| Crystal | System | Method | Remark | Transition level above valence band of amorphous Hf0.5Zr0.5O2 (+2/0) [eV] |
|---|---|---|---|---|
| an O vacancy near the interface of amorphous Hf0.5Zr0.5O2 on amorphous SiO2 | 0.3 Å into the amorphous Hf0.5Zr0.5O2 from interface 1 | r2SCAN | one site in one model; a lower structure may be missing; the same calculation in HSE06 missed its lab check | 2.49 |